Simulation summary

Compound; Symmetry; System; Theory; Result
tetragonal KNaNdTaO5; P4/nmm; mobile electrons; HSE06; "900 K Seebeck coefficient when doped to 1e+18 carriers per cubic centimeter -626 uV/K; 900 K Seebeck coefficient when doped to 1e+19 carriers per cubic centimeter -428 uV/K; 900 K Seebeck coefficient when doped to 1e+20 carriers per cubic centimeter -235 uV/K; 900 K Seebeck coefficient when doped to 1e+21 carriers per cubic centimeter -76 uV/K"
monoclinic Gd2GeO5; P2_1/c; temperature: 600 K; r2SCAN; "median free path of the heat carriers 6.3 nm; median group velocity vg of the heat carriers 2.5 km/s; τ_median of heat-conducting phonons 2.0 ps"